Calculated properties

## otherwise clean Si0.25Ge0.75(001)-2×1, band of the bend of SiH bonded to two Ge and Si (the lower in wavenumber of 2 such; one mode per cell) at the reacting site before the step H* + H* → H2(g) (at neighbouring atoms of two dimers in one row (Si-H and Si-H)), 2.5 nm² cell
GGA-PBEsol results
remark: not checked against measurements; rough, from few k-points
infrared intensity per cell, sum of the two in-plane polarizations: 73 km/mol

## clean silicon (100) surface with p(2×2) dimer buckling, band of the rock of CH3 bonded to Si (mixed with the antisymmetric Si-C stretch of CH3 bonded to Si; the 3rd highest in wavenumber of 3 such; 2 modes per cell) at the reacting site after the step SiMe3Cl → SiMe3* + Cl*, 1.2 nm² cell
GGA-PBEsol results
remark: not checked against measurements; the product may have lower forms
infrared intensity I⊥ (per cell, field perpendicular to the surface plane): 0.0 km/mol

## Ge(100)-(2×1) with coadsorbed OH and H (one pair per dimer, all OH along one edge of the dimer row), band of the rock of CH2 bonded to C and N (mixed with the rock of CH3 bonded to C; the lower in wavenumber of 2 such; 2 modes per cell) at the reacting site after the step O-H* + Hf(NEtMe)4 → O-Hf(NEtMe)3* + HNEtMe, 1.3 nm² cell
rev-vdW-DF2 results
remark: not checked against measurements; the product may have lower forms
infrared intensity I⊥ (per cell, field perpendicular to the surface plane): 2.3 km/mol

## clean Ru(0001), band of the symmetric Ru-C stretch of CH2 bonded to C and three Ru (mixed with the skeletal bend at Ru bonded to C and 9 Ru; one mode per cell) at the reacting site after the step ZnEt2 → ZnEt* + Et*, 1.0 nm² cell
GGA-PBEsol results
remark: not checked against measurements; the product may have lower forms
infrared intensity I⊥ (per cell, field perpendicular to the surface plane): 0.0 km/mol

## bare α-quartz SiO2(0001), closed by siloxane bridges, band of the antisymmetric deformation of CH3 bonded to Si (6 modes per cell) at the reacting site after the step SiMe3(NMe2) → SiMe3* + NMe2*, 1.4 nm² cell
rev-vdW-DF2 results
remark: not checked against measurements; the product may have lower forms
infrared intensity I⊥ (per cell, field perpendicular to the surface plane): 7.2 km/mol

## clean Rh(111), band of the symmetric Rh-C stretch of CH bonded to two C and Rh (mixed with the skeletal bend at CH bonded to two C and Rh; 2 modes per cell) at the reacting site after the step RuCp2 → Ru(C5H5)* + C5H5*, 1.0 nm² cell
GGA-PBEsol results
remark: not checked against measurements; the product may have lower forms
infrared intensity I⊥ (per cell, field perpendicular to the surface plane): 0.2 km/mol

## Si₀.₅Ge₀.₅(100) with OH bonded to each dimer's Si and H bonded to its Ge, alternating from side to side along the dimer row, band of the O-H stretch of hydrogen-bonded OH bonded to Si (2 modes per cell) at the reacting site after the step O-H* + MoO2Cl2 → O-MoO2Cl* + HCl, 1.2 nm² cell
r²SCAN+rVV10 results
remark: not checked against measurements; one random arrangement of the alloy; the product may have lower forms
infrared intensity I⊥ (per cell, field perpendicular to the surface plane): 41 km/mol

## amorphous InGaZnO4 with 6.9 OH per nm², band of the bend of OH bonded to Ga and In (the higher in wavenumber of 2 such; one mode per cell) at the reacting site before the step O-ZrCl3* + H2O → O-ZrCl2(OH)* + HCl (earlier: ZrCl4 binds at O-H and loses Cl as HCl), 1.2 nm² cell
rev-vdW-DF2 results
remark: not checked against measurements; one small patch, and a learned potential made the glass; other bonds also changed, which the equation doesn't show
infrared intensity I⊥ (per cell, field perpendicular to the surface plane): 5.2 km/mol